Simulation summary

Crystal & Space group & Functional & Average distance from the Mg site to its 6 nearest neighbors [angstrom] \\
\hline
monoclinic Nb2Mg2O7 & C2/m, No. 12 & GGA-PBEsol & 2.146 \\